DFT results

At the DFT-r2SCAN level, In6Mn3Zr (Pm) shows a mean bond length at the Mn site for 12-fold coordination of 3.056 angstrom and a mean bond length at the Zr site for 12-fold coordination of 3.119 angstrom.
According to DFT-PBEsol, Pd8CoMn2 (C2/m) has a mean bond length at the Mn site for 12-fold coordination of 2.690 angstrom.